Simulation summary

Crystal	System	Theory	Remark	Result
otherwise hydrogen-terminated Si(110) surface	reaction SiH2Cl2(g) → SiH2Cl* + Cl* (dissociative adsorption; SiH2Cl goes to the Ge atom and Cl to the Si atom) at two bonded surface atoms (bare Si and bare Ge), 1.25 nm² surface cell	transition-state theory on HSE06-D3(BJ)//r²SCAN+rVV10	r2SCAN+rVV10 missed its lab check on barriers	log10 k (s⁻¹) for barrier crossing from the adsorbed state, 800 °C 10.7; log10 k (s⁻¹) for barrier crossing from the adsorbed state, 1000 °C 10.9
amorphous SiO2 with 4.1 OH per nm²	etch step (*O)3Si(OH) + HF(g) + NH3(g) → (*O)3SiF + H2O(g) + NH3(g) (HF replacing OH, with NH3 as the proton's relay), at a site where one Si atom starts bonded to O at 1.60, O at 1.63, O at 1.64, O at 1.64 Å, 1.45 nm² cell	transition-state theory on RPBE//r²SCAN+rVV10	r2SCAN+rVV10 missed its lab check on barriers; a higher saddle may lie on the way; one patch of a glass that a learned potential made; one site of one small amorphous model; the products lie above the transition state; the surface is metastable, as it has a lower form	log10 k (k in s⁻¹) at 25 °C, starting from the adsorbed state -3.8; log10 k (k in s⁻¹) at 250 °C, starting from the adsorbed state 3.2; log10 k (k in s⁻¹) at 600 °C, starting from the adsorbed state 7.0
(111)-oriented silicon in which every top surface atom carries one H atom	etch step (*Si)3Si(OH) + H2O(g) + H2O(g) → (*Si)2Si(OH)2 + *SiH + H2O(g) (H2O breaking the Si-Si back bond, with a second H2O as the proton's relay), 1.15 nm² surface cell	transition-state theory on HSE06-D3(BJ)//r²SCAN+rVV10 with a CCSD(T) cluster correction	r2SCAN+rVV10 missed its lab check on barriers	log₁₀ of the surface reaction rate constant k (s⁻¹) from the adsorbed state at 25 °C -34.6; log₁₀ of the surface reaction rate constant k (s⁻¹) from the adsorbed state at 250 °C -15.3; log₁₀ of the surface reaction rate constant k (s⁻¹) from the adsorbed state at 600 °C -5.0
clean silicon (001) surface with a 2×1 reconstruction	reaction Sb (second layer) + Si (top layer) → Sb (top layer) + Si (second layer) (direct exchange between the top two layers; the two bonded atoms swap places directly, with no adatom or vacancy to help), 2.36 nm² surface cell	transition-state theory on HSE06-D3(BJ)//r²SCAN+rVV10	not checked against measurements; a bare dimer is flat rather than buckled in some state; its electronic state is in doubt	log10 of the rate constant in s⁻¹ at 400 °C 5.8; log10 of the rate constant in s⁻¹ at 600 °C 7.5; log10 of the rate constant in s⁻¹ at 800 °C 8.6; log10 of the rate constant in s⁻¹ at 1000 °C 9.4
W(110) with a terrace Cl coverage of 5.3 nm⁻²	etch step *WCl4 + *Cl → WCl5(g) (the W is an adatom, and takes Cl from the terrace), 1.13 nm² surface cell	transition-state theory on RPBE//r²SCAN+rVV10	not checked against measurements; a higher saddle may lie on the way; the products lie above the transition state	log10 of the rate constant for crossing the barrier (in s⁻¹) at 25 °C 4.9; log10 of the rate constant for crossing the barrier (in s⁻¹) at 250 °C 8.2; log10 of the rate constant for crossing the barrier (in s⁻¹) at 600 °C 9.9
a-HfO₂ with 6.7 OH/nm²	reaction O-H* + AlCl3 → O-AlCl2* + HCl (first ligand exchange), 1.19 nm² surface cell	transition-state theory on r²SCAN+rVV10	this method missed its lab check on barriers; a higher saddle may lie on the way; a more strongly bound state lies off this path; one patch of a glass that a learned potential made; the products lie above the transition state	log10 k (s⁻¹) for barrier crossing from the adsorbed state, 100 °C 1.3; log10 k (s⁻¹) for barrier crossing from the adsorbed state, 200 °C 3.6; log10 k (s⁻¹) for barrier crossing from the adsorbed state, 300 °C 5.2; log10 k (s⁻¹) for barrier crossing from the adsorbed state, 400 °C 6.2
otherwise H-covered 4H-SiC(000-1) with bilayer steps	reaction SiH3* → SiH2* + H* (decomposition of an adsorbed fragment; the group's H moves to a surface Si atom that is two bonds from its site) at two neighbouring atoms of a step's edge (Si-SiH3 and bare Si), 2.62 nm² cell	transition-state theory on rev-vdW-DF2//r²SCAN+rVV10	r2SCAN+rVV10 missed its lab check on barriers	log10 of the rate constant in s⁻¹ at 1100 °C 11.4; log10 of the rate constant in s⁻¹ at 1350 °C 11.6; log10 of the rate constant in s⁻¹ at 1600 °C 11.8
NH₂/NH-terminated β-Si₃N₄(0001) (6.0 NH₂/nm², 6.0 NH/nm²)	etch step (*N)2(*NH)TiF + HF(g) + H2O(g) → (*N)2TiF2···*NH2 + H2O(g) (HF adding across the Ti-N back bond (to *NH), with H2O as the proton's relay; Ti in place of the reacting Si atom), 1.50 nm² surface cell	transition-state theory on HSE06-D3(BJ)//r²SCAN+rVV10 with a CCSD(T) cluster correction	r2SCAN+rVV10 missed its lab check on barriers; a lower path may exist	log₁₀ of the surface reaction rate constant k (s⁻¹) from the adsorbed state at 25 °C -1.9; log₁₀ of the surface reaction rate constant k (s⁻¹) from the adsorbed state at 250 °C 4.2; log₁₀ of the surface reaction rate constant k (s⁻¹) from the adsorbed state at 600 °C 7.5